First-principles data

According to GGA-PBE, SnMo2CGe2 (P3m1, No. 156) has a density of states within about 0.2 eV of the Fermi energy of 0.784 states/eV per atom.

At the rev-vdW-DF2 level, Ta2Si3C3Sn2 (R3m, No. 160) shows a formation energy per atom of 0.38 eV/atom.

At the GGA-PBE level, Cr8PdSi2Sb4 (I-42m, No. 121) shows a net magnetic moment μ of 0.73 μB/atom.

According to GGA-PBEsol, In3Al (I4/mmm, No. 139) (remark: doubtful) has an atomic volume of 23.3 A^3/atom.